Compound & Functional & Result \\
\hline
surface-bound MoF$_3$ on silicon-terminated tetragonal MoSi$_2$(112) & rev-vdW-DF2 & ΔZPE_ads 0.04 eV; adsorbate net charge from Bader charge analysis -1.23 e; ΔΦ$_{ads}$ at an area of 1.24 nm² per adsorbate 0.58 eV; highest unscaled harmonic adsorbate frequency ω$_{max}$ 622 cm⁻¹ \\
surface-bound Al(N(CH$_3$)$_2$)F$_2$ on IrAl (110), Al/Ir-terminated & rev-vdW-DF2 & ΔZPE_ads 0.03 eV; adsorbate net charge from Bader charge analysis -0.27 e; ΔΦ$_{ads}$ at an area of 1.02 nm² per adsorbate -0.02 eV; highest unscaled harmonic adsorbate frequency ω$_{max}$ 2999 cm⁻¹ \\